crystal  system  functional  remark  result
SiO2/4H-SiC structure with polar interfaces  added C atom (bonded to 4 C at 1.61 to 1.69 Å; 5.8 Å into the 4H-SiC from the interface at the Si face (0001) of 4H-SiC) at C on Si's site (charge 0; 5.8 Å into the 4H-SiC from the interface at the Si face (0001) of 4H-SiC) in a stack  r2SCAN ΔSCF on HSE06 geometries  atoms' shifts narrowly missed their lab check; one small model of the interface  ΔE_B(C 1s) relative to the mean E_B inside the 4H-SiC without the defect 3.27 eV
bare cubic TaN(100), distorted  C atom (bonded to 3 H and N; one of 6 alike) of intact adsorbed SiH(NMe2)3, coverage 0.65 per nm²  PBEsol ΔSCF on r2SCAN+rVV10 geometries  not checked against measurements; the thin slab distorts; the surface is metastable, as it has a lower form; the slab is probably too thin, so it may be 0.4 eV off; the hole is probably overscreened in this small cell; a charge-transfer final state, so the main line may lie higher  C 1s CLS (ref.: C bonded to 3 H and N in SiH(NMe2)3 gas, WF of adsorbate-free surface added) -0.69 eV
bare Co(0001)  C atom (bonded to 3 H and C) of intact adsorbed Pt(MeCp)Me3, coverage 1.19 per nm²  RPBE ΔSCF on r2SCAN+rVV10 geometries  not checked against measurements; at best metastable, as a reacted form is lower  core-level C 1s binding-energy shift (relative to C bonded to 3 H and C in gaseous Pt(MeCp)Me3, after adding the adsorbate-free surface's work function) -0.81 eV
Ru(0001) slab with an ordered (2×2) overlayer of O adatoms in threefold hcp positions (¼ monolayer)  C atom (bonded to H and 2 C, and to O of the surface) of intact adsorbed CpH, coverage = 0.99/nm2  RPBE ΔSCF on r2SCAN+rVV10 geometries  not checked against measurements; a bond of the surface opens  core-level C 1s binding-energy shift (relative to C bonded to H and 2 C in gaseous CpH, 1.35 and 1.49 Å from its heavy neighbours, after adding the adsorbate-free surface's work function) 0.71 eV
α-cristobalite SiO2(101) surface with 4.9 single silanol groups per nm²  C atom (in a molecule with no bond to the surface; bonded to 3 H and C; one of 3 alike) of intact adsorbed AsEt3, coverage = 0.61/nm2  PBEsol ΔSCF on r2SCAN+rVV10 geometries  not checked against measurements  core-level C 1s binding-energy shift (relative to C bonded to 3 H and C in gaseous AsEt3) -0.37 eV
hydroxylated bixbyite Y2O3(111) surface with 3.1 bridging OH groups per nm²  C atom (in C2H6Al; bonded to 3 H and Al; C-Al 1.99 Å) of the adsorbed product of the step O-H* + AlMe3 → O-AlMe2* + CH4, coverage = 0.52/nm2  r2SCAN ΔSCF on r2SCAN+rVV10 geometries  not checked against measurements; the product may have lower forms  C 1s BE shift from the vapor-phase AlMe3 value for C with bonds to 3 H and Al -1.97 eV; initial-state term of the carbon 1s core-level shift (CLS), taking carbon bonded to 3 H and Al in an isolated Al(CH₃)₃ molecule as zero -1.03 eV; final-state part of the C 1s binding-energy shift vs. C bonded to 3 H and Al in gas-phase TMA -0.94 eV
hydroxylated α-Al2O3(0001), with 15.3 bridging OH per nm²  C atom (in C2H6Ga; bonded to 3 H and Ga; one of 2 alike) of the adsorbed product of the step O-H* + GaMe3 → O-GaMe2* + CH4, coverage 0.73 per nm²  PBEsol ΔSCF on r2SCAN+rVV10 geometries  not checked against measurements; the product may have lower forms  C 1s core-electron binding energy shift (ΔCEBE) from C attached to 3 H and one Ga in gaseous Me3Ga -2.01 eV
TiN(111) with a complete O monolayer at the would-be N positions and 1/3 ML of H bound to O  C atom (in C12H35HfN4; bonded to 2 H, N and C; one of 4 alike) of reacted Hf(NEtMe)4 (turned into C12H35HfN4 (with H3 from the slab, on O)), coverage = 0.62/nm2  RPBE ΔSCF on r2SCAN+rVV10 geometries  not checked against measurements; an idealized termination; other products may be lower; the hole is probably overscreened in this small cell  core-level C 1s binding-energy shift (relative to C bonded to 2 H, N and C in gaseous Hf(NEtMe)4, after adding the adsorbate-free surface's work function) -0.10 eV
chlorinated rutile TiO2(110), with 2.6 terminal Cl and 2.6 bridging Cl per nm²  C atom (bonded to H and 2 O) of intact adsorbed HCOOH, coverage = 0.87/nm2  HSE06 ΔSCF on r2SCAN+rVV10 geometries  not checked against measurements; less sure, as electrons probably drifted into a level that the hole pulls down  C 1s core-level binding energy shift ΔE_B referenced to C coordinated by H and 2 O in the free HCOOH molecule -0.06 eV
bare (10-10) face of GaN  C atom (in C4H13N2Si; bonded to 3 H and N; C-N 1.49 Å; one of 2 alike) of reacted SiH(NMe2)3 (split into C4H13N2Si (on Ga and N) and C2H6N (on Ga)), coverage = 1.01/nm2  r2SCAN ΔSCF on r2SCAN+rVV10 geometries  not checked against measurements; other products may be lower  C 1s binding energy shift with respect to C bound to 3 H and one N in gaseous tris(dimethylamino)silane -0.07 eV; initial-state shift ΔE_init(C 1s) relative to C bonded to 3 H and N in a free SiH(NMe2)3 molecule 1.35 eV; screening contribution to the C 1s binding-energy shift relative to C bonded to 3 H and N in tris(dimethylamino)silane vapour -1.42 eV
amorphous Si3N4 with 4.3 NH2 and 4.3 NH per nm²  C atom (in C11H20O2; bonded to 4 C; C-C 1.52 to 1.54 Å) of reacted 2,2,6,6-tetramethyl-3,5-heptanedione (enol) (inserted into a surface Si-N bond), coverage 0.43 per nm²  PBEsol ΔSCF on r2SCAN+rVV10 geometries  not checked against measurements; one small patch, and a learned potential made the glass; the surface is metastable, as it has a lower form; other products may be lower  core-level C 1s binding-energy shift (relative to C bonded to 4 C in gaseous Hthd, 1.51, 1.53, 1.54 and 1.54 Å from its heavy neighbours) -1.28 eV
clean Pt(111)  C atom (in C9H15Pt; bonded to 3 H and Pt; 5.8 Å above the adsorbate-free surface's top heavy atom; one of 2 alike) of the adsorbed product of the step Pt(MeCp)Me3 → C9H15Pt* + H* (Pt(MeCp)Me3 dissociates at a C-H bond of the ring's methyl), coverage = 0.94/nm2  r2SCAN ΔSCF on r2SCAN+rVV10 geometries  not checked against measurements; the program warned about the relaxation's electronic state; the product may have lower forms; a charge-transfer final state, so the main line may lie higher  C 1s BE shift (adsorbate-free surface WF added, ref. C bonded to 3 H and Pt in MeCpPtMe3 gas) 0.41 eV; final-state (screening) part of the C 1s shift (relative to C bonded to 3 H and Pt in gaseous Pt(MeCp)Me3, after adding the adsorbate-free surface's work function) -2.20 eV
bare Si(100) p(2×2) surface with tilted dimers  C atom (bonded to H, N and 2 C; one of 2 alike) of intact adsorbed SiH3(NiPr2), coverage = 0.85/nm2  PBEsol ΔSCF on r2SCAN+rVV10 geometries  not checked against measurements; at best metastable, as a reacted form is lower  core-level C 1s binding-energy shift (relative to C bonded to H, N and 2 C in gaseous SiH3(NiPr2)) -0.28 eV
clean Cu(110)  C atom (in C3H9Si; bonded to 3 H and Si; one of 3 alike) of the adsorbed product of the step SiMe3(NMe2) → SiMe3* + NMe2*, coverage = 0.93/nm2  PBEsol ΔSCF on r2SCAN+rVV10 geometries  not checked against measurements; the product may have lower forms  core-level C 1s binding-energy shift (relative to C bonded to 3 H and Si in gaseous SiMe3(NMe2), after adding the adsorbate-free surface's work function) -1.44 eV
bare (10-10) face of AlN  C atom (in C2H5; bonded to 3 H and C) of reacted GaEt3 (split into C4H10Ga (on Al and N) and C2H5 (on Al)), coverage = 1.08/nm2  r2SCAN ΔSCF on r2SCAN+rVV10 geometries  not checked against measurements; other products may be lower  C 1s binding energy shift relative to C bonded to 3 H and C in gas-phase GaEt3 -1.00 eV; initial-state part of the C 1s shift (relative to C bonded to 3 H and C in gaseous GaEt3) 0.42 eV; final-state (screening) part of the C 1s shift relative to C bonded to 3 H and C in gaseous GaEt3 -1.42 eV
bare W(110)  C atom (bonded to H, 2 C and Hf, and to W of the surface) of intact adsorbed HfCp(NMe2)3, coverage 0.88 per nm²  r2SCAN ΔSCF on r2SCAN+rVV10 geometries  not checked against measurements; partly dissociated, with a bond stretched by over 18%  core-level C 1s binding-energy shift (relative to C bonded to H, 2 C and Hf in gaseous HfCp(NMe2)3, after adding the adsorbate-free surface's work function) -1.06 eV; initial-state part of the C 1s shift (relative to C bonded to H, 2 C and Hf in gaseous HfCp(NMe2)3, after adding the adsorbate-free surface's work function) 1.49 eV; final-state (screening) part of the C 1s shift (relative to C bonded to H, 2 C and Hf in gaseous HfCp(NMe2)3, after adding the adsorbate-free surface's work function) -2.55 eV
clean Mo(110)  C atom (bonded to 3 H and N; one of 4 alike) of intact adsorbed Mo(NtBu)2(NMe2)2, coverage = 0.65/nm2  r2SCAN ΔSCF on r2SCAN+rVV10 geometries  not checked against measurements; at best metastable, as a reacted form is lower  core-level C 1s binding-energy shift (relative to C bonded to 3 H and N in gaseous Mo(NtBu)2(NMe2)2, after adding the adsorbate-free surface's work function) -0.67 eV; initial-state part of the C 1s shift (relative to C bonded to 3 H and N in gaseous Mo(NtBu)2(NMe2)2, after adding the adsorbate-free surface's work function) 1.79 eV; final-state (screening) part of the C 1s shift (relative to C bonded to 3 H and N in gaseous Mo(NtBu)2(NMe2)2, after adding the adsorbate-free surface's work function) -2.46 eV
fluorinated m-HfO2(001) with 7.6 bridging F/nm²  C atom (in C5HF6O2; bonded to O and 2 C; one of 2 alike) of reacted hexafluoroacetylacetone (enol) (split into C5HF6O2 (on Hf) and H (on O)), coverage = 0.95/nm2  r2SCAN ΔSCF on r2SCAN+rVV10 geometries  not checked against measurements; one of several forms of this termination; the surface is metastable, as it has a lower form; other products may be lower; less sure, as electrons probably drifted into a level that the hole pulls down  core-level C 1s binding-energy shift (relative to C bonded to O and 2 C in gaseous Hhfac, a mean over 2 such atoms) -1.09 eV; final-state (screening) part of the C 1s shift (relative to C bonded to O and 2 C in gaseous Hhfac, a mean over 2 such atoms) -1.37 eV
clean Al(111)  C atom (in C6H18N3Sn; bonded to 3 H and N; one of 6 alike) of reacted Sn(NMe2)4 (split into C6H18N3Sn (on Al) and C2H6N (on Al)), coverage = 0.91/nm2  PBEsol ΔSCF on r2SCAN+rVV10 geometries  not checked against measurements; other products may be lower  C 1s BE shift vs. C bonded to 3 H and N in Sn(NMe2)4(g) (WF of adsorbate-free surface added) -1.44 eV
a-InGaZnO4 functionalized with OH at 6.9 groups/nm²  C atom (in C8H19N2OW; bonded to N and 3 C; one of 2 alike) of the adsorbed product of the step O-W(NtBu)2(NMe2)* + H2O → O-W(NtBu)2(OH)* + HNMe2 (earlier: W(NtBu)2(NMe2)2 binds at O-H and loses NMe2 as HNMe2), coverage = 0.86/nm2  r2SCAN ΔSCF on r2SCAN+rVV10 geometries  not checked against measurements; one small patch, and a learned potential made the glass; the surface is metastable, as it has a lower form; the product may have lower forms  core-level C 1s binding-energy shift (relative to C bonded to N and 3 C in gaseous W(NtBu)2(NMe2)2) -0.26 eV; initial-state part of the C 1s shift (relative to C bonded to N and 3 C in gaseous W(NtBu)2(NMe2)2) 0.53 eV; final-state (screening) part of the C 1s shift (relative to C bonded to N and 3 C in gaseous W(NtBu)2(NMe2)2) -0.79 eV
hydroxylated (001) surface of monoclinic ZrO2 with 7.5 bridging OH groups per nm²  C atom (in C4H13HfN2O; bonded to 3 H and N; one of 4 alike) of the adsorbed product of the step O-Hf(NMe2)3* + H2O → O-Hf(NMe2)2(OH)* + HNMe2 (earlier: Hf(NMe2)4 binds at O-H and loses NMe2 as HNMe2), coverage = 0.93/nm2  HSE06 ΔSCF on r2SCAN+rVV10 geometries  not checked against measurements; the product may have lower forms  core-level shift of C 1s, referenced to C bonded to 3 H and N in isolated Hf(NMe2)4, mean of 8 such atoms -0.46 eV
bare (110) face of InP  C atom (bonded to 3 H and Si; one of 2 alike) of intact adsorbed SiMe2(NMe2)2, coverage = 0.68/nm2  HSE06 ΔSCF on r2SCAN+rVV10 geometries  not checked against measurements  carbon 1s core-level shift (CLS) vs. the C atom with 3 H and one Si as nearest neighbours in the free SiMe2(NMe2)2 molecule -0.12 eV
clean Ag(111)  C atom (in CH3; bonded to 3 H, and to Ag of the surface) of the adsorbed product of the step AlMe3 → AlMe2* + Me*, coverage = 0.87/nm2  RPBE ΔSCF on r2SCAN+rVV10 geometries  not checked against measurements; the product may have lower forms  ΔBE(C 1s) vs. C bonded to 3 H and Al in AlMe3(g) (adsorbate-free surface work function added) -2.53 eV
hydroxylated hexagonal La2O3(0001) (10.0 OH/nm²)  C atom (bonded to 2 O and C, and to O of the surface) of intact adsorbed acetic acid, coverage = 0.83/nm2  r2SCAN ΔSCF on r2SCAN+rVV10 geometries  not checked against measurements; one of several forms of this termination; the surface is metastable, as it has a lower form; at best metastable, as a reacted form is lower; a bond of the surface opens; a little less sure, as it converged slowly  C 1s core-level shift with respect to C bound to 2 O and another C in gaseous AcOH -2.68 eV; C 1s final-state shift vs. C with 2 O and one C as nearest neighbors in AcOH vapor -1.94 eV